Pd4Mg (I4/m); r2SCAN; plasma frequency: 2.89 eV; rms Fermi velocity: 2.09 ×10⁵ m/s; resistivity times mean free path: 15.8 ×10⁻¹⁶ Ω m²; lowest plasma frequency: 2.84 eV; highest plasma frequency: 2.91 eV; resistivity times mean free path along best axis: 15.1 ×10⁻¹⁶ Ω m²
Ag5F2 (C2/m); r2SCAN; states at the Fermi level: 0.16 per eV per atom
Pd3BaSb2 (C2/m); r2SCAN; interband ε2 (3 eV): 8.4; interband ε2 (5 eV): 6.1
Mo2LaB6 (Immm); r2SCAN; electrons per atom (filled shells, B 2p): 2.4; band centre from the Fermi level (filled shells, B 2p): -4.76 eV
UAgF6 (R-3); r2SCAN+U shifted to the HSE06 gap; onset of direct absorption at 1 per μm: 3.87 eV; calculated onset above band gap: 0.08 eV; onset of direct absorption at 10 per μm: 3.98 eV; direct absorption at 589 nm: 0.00 per μm; efficiency of an ideal solar cell 0.5 μm thick by direct absorption: 0.2 %
Fe3Th7 (P6_3mc); r2SCAN; plasma frequency: 1.82 eV; rms Fermi velocity: 1.75 ×10⁵ m/s; resistivity times mean free path: 28.3 ×10⁻¹⁶ Ω m²; lowest plasma frequency: 1.61 eV; highest plasma frequency: 1.92 eV; resistivity times mean free path along best axis: 26.6 ×10⁻¹⁶ Ω m²
trilithium tantalate (Li3TaO4) (C2/m); r2SCAN; mean Bader basin volume (Li): 3.0 Å³; mean Bader basin volume (Ta): 8.9 Å³; mean Bader basin volume (O): 14.2 Å³
Al2SrGeO6 (C2/c); r2SCAN; elastic constant (C44): 29.4 GPa; elastic constant (C55): 48.8 GPa; elastic constant (C66): 42.9 GPa; elastic constant (C15): 15.6 GPa; elastic constant (C25): 8.3 GPa; elastic constant (C35): 7.4 GPa
A15 W3Si; r2SCAN; unscreened plasma energy of free electrons: 6.03 eV; lowest plasmon: 23.77 eV; sunlight absorbed by an opaque piece: 40 %; daylight through a 10 nm film: 14 %; mean interband ε2 from 800 to 2500 nm: 32
Au3SrGe2 (C2/m); r2SCAN; states at the Fermi level: 0.37 per eV per atom
Bi3Se5O14F (P2_1); r2SCAN; calculated band gap: 4.02 eV
PtRuLa4 (C2/c); r2SCAN; plasma frequency: 2.89 eV; rms Fermi velocity: 3.30 ×10⁵ m/s; resistivity times mean free path: 20.5 ×10⁻¹⁶ Ω m²; lowest plasma frequency: 2.18 eV; highest plasma frequency: 3.26 eV; resistivity times mean free path along best axis: 17.0 ×10⁻¹⁶ Ω m²
InHf2Sb3 (P-4m2); r2SCAN; colour CIELAB (L*): 72; colour CIELAB (a*): -1; colour CIELAB (b*): -5; colour CIELAB (C*): 5
Ti5NbNi4 (P4/mmm); r2SCAN; wavelength (dip in reflectance): 540 nm; reflectance (dip in reflectance): 46 %
ZrInCuS3 (Cmcm); r2SCAN; shear modulus: 23.8 GPa; Young's modulus: 60.1 GPa; Poisson ratio: 0.26; density: 4.79 g/cm³; hydrostatic bulk modulus: 39.4 GPa; universal anisotropy index: 3.3
ZrNiAs (P63/mmc); r2SCAN; reflectance (450 nm): 47 %; reflectance (550 nm): 44 %; reflectance (633 nm): 46 %; reflectance (650 nm): 46 %
In2SrBa2As4 (C2/m); r2SCAN+rVV10 shifted to the HSE06 gap; calculated onset above band gap: 0.21 eV; onset of direct absorption at 10 per μm: 1.85 eV; direct absorption at 589 nm: 15 per μm; efficiency of an ideal solar cell 0.5 μm thick by direct absorption: 19.9 %
CoSc3B7 (Cmcm); r2SCAN; mean Bader basin volume (Sc): 9.7 Å³; mean Bader basin volume (Co): 9.7 Å³; mean Bader basin volume (B): 9.7 Å³
AgTmP2Se6 (P-31c); r2SCAN+rVV10; electron effective mass: 1.40 electron masses
MoLi3Br8 (P2); r2SCAN+U+rVV10; magnetisation: 0.039 T; spin polarisation at Fermi level: 77 %
Sn2Pd8Te (I4/mmm); r2SCAN; formation energy: -0.43 eV per atom
ordered Hg0.5Cd0.5Se2C2N2 (I-4); r2SCAN shifted to the HSE06 gap; refractive index at long wavelengths: 2.00; electronic permittivity: 4.01; refractive index at 589 nm: 2.10; birefringence at long wavelengths: 0.175; birefringence at 589 nm: 0.214; Abbe number: 13
Ba2NCl (R-3m); r2SCAN+rVV10; electron effective mass: 0.57 electron masses
ordered RbI0.8Cl0.2 (Immm); HSE06; calculated band gap: 4.90 eV
Al5Ga4Zn2 (P-1); r2SCAN; interband ε2 (0.5 eV): 250; interband ε2 (0.75 eV): 161; interband ε2 (1 eV): 94; interband ε2 (1.25 eV): 74; interband ε2 (1.5 eV): 53; interband ε2 (2 eV): 27
Sn2NiFeNb2 (I-42d); r2SCAN; formation energy: -0.23 eV per atom
CoLa3O7 (Cmcm); r2SCAN+U; site moments (Co): 1.83 μB
Ga2Ir3Ba (P6/mmm); r2SCAN; absorption of a small sphere in water (400 to 700 nm): 24 μm²/μm³; absorption of a small sphere in water (700 to 1350 nm): 3.8 μm²/μm³
ZrScSb2 (R-3m); r2SCAN+rVV10; mean Bader basin volume (Sc): 12.1 Å³; mean Bader basin volume (Zr): 16.3 Å³; mean Bader basin volume (Sb): 35.4 Å³
AgPuI4 (P2/m); r2SCAN+rVV10; magnetic moment: 0.00 μB per atom
Ga2AgMg2 (C2/m); r2SCAN; interband ε2 (0.5 eV): 65; interband ε2 (0.75 eV): 46; interband ε2 (1 eV): 33; interband ε2 (1.25 eV): 24; interband ε2 (1.5 eV): 21; interband ε2 (2 eV): 26
Li10N3I (P-6m2); r2SCAN; energy above hull: 0.0 meV/atom; cohesive energy: 2.84 eV/atom; density: 2.12 g/cm³; formation energy with spin-orbit coupling: -0.596 eV/atom